Task: estimate the GGA-PBEsol result for KNaO in P3m1 (remark: doubtful: the cell and its end members may not have kept one structure).
Answer: mixing enthalpy with respect to P$\bar{3}$m1 Na$_{2}$O and P$\bar{3}$m1 K$_{2}$O -5.769 meV/atom